1. PdGa₃(100) slab (Cmcm, orthorhombic), 6.8 Å thick layer: hybrid DFT (HSE06) calculated VBM–CBM gap 0.00 eV
2. CuAlSSe (Cc, monoclinic), Sn_Al center, 1/10 substitution: DFT (r2SCAN) net spin magnetisation per cell 1 μ_B, largest on-site spin moment 0.156 μ_B
3. γ′-TaCo₃, Re_Ta center, 1/8 substitution: TM density of states within about 0.4 eV of the Fermi energy 0.843 states/eV per atom
4. NiAs-type TiSe, Hf_Ti center, 1/18 substitution: DFT (r2SCAN) density of states within about 0.4 eV of the Fermi energy 0.655 states/eV per atom
5. Ta₂NbCN₂(112̄0) slab (P3m1, trigonal), 5.9 Å thick layer: r2SCAN+SOC density of states within about 0.2 eV of the Fermi energy 0.525 states/eV per atom
6. SrCu₂SiS₄(100) slab (I4̄2m, tetragonal), 15.3 Å thick layer: HSE03 conduction band minimum below the vacuum level 3.14 eV
7. LaAg₂Zn (R3̄m, rhombohedral): DFT-PBEsol density of states within about 0.2 eV of the Fermi energy 0.701 states/eV per atom, average Fermi velocity 4.814 10⁵ m/s, shear modulus (VRH average) 25.28 GPa, Young's modulus (Voigt–Reuss–Hill average) 67.75 GPa, second-order elastic constant C11 121.1 GPa, second-order elastic constant C12 63.75 GPa
8. chalcopyrite-type ZnSnSb₂, Mg_Zn center, 1/10 substitution: DFT-PBEsol substitution energy -0.25 eV
9. SrCaAg₂ (P4/mmm, tetragonal): hybrid DFT (HSE06) calculated VBM–CBM gap 0.00 eV
10. NbMnPt₁₄ (P4/mmm, tetragonal), neutral V_Pt center (site 2 of 5), 32-atom host supercell: HISS density of states within about 0.4 eV of the Fermi energy 0.489 states/eV per atom, near-E_F spin polarization -22.86 %, largest on-site spin moment 4.436 μ_B
11. Ba2YS3, (10-10) film, about 14 Å thick (on the ordered crystal's own axes): HSE12s+SOC WF 2.44 eV
12. M'-GdTaO₄, Si_O center (4-fold site), 1/16 substitution: DFT (r2SCAN) net spin magnetisation per cell 28 μ_B, largest on-site spin moment 6.753 μ_B
13. Zr₅MoRh₄(110) slab (P4/mmm, tetragonal), 4.7 Å thick layer: DFT-PBEsol γ_surf 1.79 J m⁻²
14. GaB₂P₂Sb (P3m1, trigonal), neutral Bᵢ center, 24-atom host supercell: hybrid DFT (HSE06) (remark: doubtful: a missing or small moment may come from starting with too little spin, or none) net spin magnetisation per cell 0.250 μ_B, largest on-site spin moment 0.035 μ_B
15. BaAuAl2Ge (I4mm), (100) surface, 11.1 Å film: hybrid DFT (HSE06) (remark: doubtful: it includes the strain energy of another functional's geometry) γ_surf 0.82 J m⁻²
16. Ta3Nb2Fe (Cmmm), neutral Ta vacancy (next to 4 Fe, 4 Nb and 6 Ta), 24-atom cell: HSE03 density of states within about 0.4 eV of the Fermi energy 0.976 states/eV per atom, near-E_F spin polarization 2.91 %, net spin magnetisation per cell 5.561 μ_B, largest on-site spin moment 2.862 μ_B
17. K₄MgCdSn₂ (P6̄m2, hexagonal), Sr_K center (next to 4 K, 3 Mg and 4 Sn), 1/16 substitution: PET-OMat-S (machine-learned potential) substitution energy -0.48 eV
18. CaSO4 (I41/a), neutral O interstitial, 24-atom cell, from the pure elements: DFT-PBEsol defect formation enthalpy ΔH_f 2.28 eV
19. AuCoS₂(010) slab (P2/c, monoclinic), 16.6 Å thick layer: hybrid DFT (HSE06) calculated direct gap E_g,dir 0.744 eV
20. La₂Sc (R32, rhombohedral), Sr_La center (next to 6 La and 6 Sc), 1/16 substitution: DFT-PBEsol substitution energy 0.59 eV
21. Mg2NiGa3, (010) film, about 8 Å thick (on the ordered crystal's own axes), with Cd for the outermost Mg: vdW-DF2 WF 4.52 eV
22. Y₄SiSe₃ (I4/mmm, tetragonal): hybrid DFT (HSE06) (remark: doubtful: it includes the strain energy of another functional's geometry) ΔE_f -1.82 eV atom⁻¹
23. WFePd₆ (P4/mmm, tetragonal): r2SCAN+rVV10 density of states within about 0.4 eV of the Fermi energy 0.707 states/eV per atom, near-E_F spin polarization -37.82 %, largest on-site spin moment 3.541 μ_B
24. Cs₂UBr₆(111) slab (Fm3̄m, cubic), 6.4 Å thick layer: hybrid DFT (HSE06) largest on-site spin moment 2.046 μ_B
25. Mn₂GeI₆ (P3̄1m, trigonal): PBEsol+DMFT (remark: not the ground state) maximum dynamically screened moment of a d shell in the paramagnetic state 4.876 μ_B, largest equal-time local magnetic moment of any d shell 4.888 μ_B
26. Sc₇In (Fm3̄m, cubic): r2SCAN+SOC (remark: doubtful: the average over energy may be far from the value at the Fermi level itself, and can even change the other way) density of states within about 0.4 eV of the Fermi energy 1.392 states/eV per atom
27. Zr₃Nb₃Pt₂ (R32, rhombohedral): hybrid DFT (HSE06) (remark: doubtful: it includes the strain energy of another functional's geometry) mixing energy relative to Nb₃Pt and Zr₃Pt in the Pm3̄n structure -4.570 meV per atom
28. Ba₂MgS₂I₂(100) slab (I4/mmm, tetragonal), 12.4 Å thick layer: DFT (r2SCAN) γ_surf 0.46 J m⁻²
29. BaCaCdPAs (Cmc21), (100) surface, 8.7 Å film: DFT (LDA) ionization potential (IP) 3.94 eV
30. EuCu3Mn4O12 (Im-3), V substituting for Mn, 1 in 8: DFT-PBEsol (remark: not the ground state) length of lattice vector a 7.195 angstrom, ⟨d⟩ from the doped site to its 6 NNs 1.900 angstrom, relative change in volume per atom 0.359 %
31. Mg₃Ir₂PdIn₃, film, in (101̄0) orientation,, thickness t ≈ 13 Å (ordered-cell indices), Ga substitution at the outermost In sites: DFT (LDA) density of states within about 0.2 eV of the Fermi energy 0.384 states/eV per atom
32. HfPd₃Al₂ (P3̄m1, trigonal): DFT (r2SCAN) length of lattice vector a 4.451 angstrom, unit-cell parameter c 10.93 angstrom, mass density 9.769 g/cm3, average nearest-neighbor distance 2.651 angstrom, shortest nearest-neighbor distance 2.554 angstrom